Computed values

amorphous SiO2 with 4.1 OH per nm², etch step (*O)3SiF + CH2F2(g) → (*O)2SiF2 + *OCH2F (CH2F2 breaking the Si-O back bond), at the Si that starts bonded to F at 1.58, O at 1.60, O at 1.61 and O at 1.63 Å, whose 1.63 Å bond breaks, 1.45 nm² cell by r2SCAN+rVV10 (remark: one patch of a glass that a learned potential made; one site of one small amorphous model; the reference surface relaxed to a lower form; the surface is metastable, as it has a lower form) => bond length d_Si–F in the product for the bond formed in the reaction 1.58 Å, bond length d_O–C in the product for the bond formed in the reaction 1.39 Å
Si(100)-(2×1), with one H on each dimer atom, etch step (*Si)2(*SiH)Si(OCH3) + HF(g) → (*Si)2SiF(OCH3) + *SiH2 (HF breaking the Si-Si dimer bond), 1.18 nm² cell by r2SCAN+rVV10 => bond length d_Si–F in the product for the bond formed in the reaction 1.61 Å, bond length d_Si–H in the product for the bond formed in the reaction 1.48 Å